First-principles data

Crystal	Space group	Functional	Remark	net magnetization [μB per atom]	experimental value
Al3Si2P3	R3m	r2SCAN meta-GGA	-	0.00	-
Li2MgH4	Pbam	r2SCAN meta-GGA	-	0.00	-
MnGe	P63/mmc	r2SCAN meta-GGA	-	1.53	MnGe (B20, P213): saturation moment per atom = 0.95 μB (in a saturating field, 5 K, approximate; field-induced technical saturation above about 13 T, helimagnet, magnetization curves)
Ga2Fe3	R-3m	r2SCAN meta-GGA	-	1.31	-
K2NaCl3	P-3m1	r2SCAN meta-GGA	-	0.00	-
CdLiRbTe2	I-4m2	r²SCAN+rVV10	-	0.00	-
Cd4BaGe3	P4/mmm	r2SCAN meta-GGA	-	0.00	-
CoCaC2	Amm2	r2SCAN meta-GGA	-	0.00	-
Mn2NiTl2O6	R-3	r²SCAN+U	the magnetic order is undecided	0.36	-
Sn3SrTe4	P4/mmm	r²SCAN+rVV10	-	0.00	-
PbNaRbO3	C2/c	HSEsol	-	0.00	-
Cr3AlMn2Se8	R-3m	r²SCAN+rVV10	-	1.36	-
Cu2Pt3Ti	Cmmm	r2SCAN meta-GGA	-	0.00	-
Co8Fe	I4/mmm	r2SCAN meta-GGA	-	2.03	-
W2N3	Cm	r2SCAN meta-GGA	-	0.00	-
AlFeSi	Fddd	r2SCAN meta-GGA	-	0.47	-